{"formula": "bcc Mo(110) with 8.0 × 10¹⁴ atoms/cm² of randomly deposited N after a post-deposition anneal", "case": "sample-averaged (N = 2), 112 Å² surface area per cell", "xc": "r2SCAN + Boltzmann transport", "remark": "this method missed its lab check", "1 − p, with p the Fuchs specularity parameter (0 for specular reflection)": 0.711, "surface-scattering contribution to the resistivity–thickness product per surface, thick-film limit, averaged over current directions [μΩ cm nm]": 7.49, "(ρ − ρ_bulk)·d per surface of a thick film, current parallel to [001] [μΩ cm nm]": 8.86, "(ρ − ρ_bulk)·d per surface of a thick film, current parallel to [11̄0] [μΩ cm nm]": 6.12}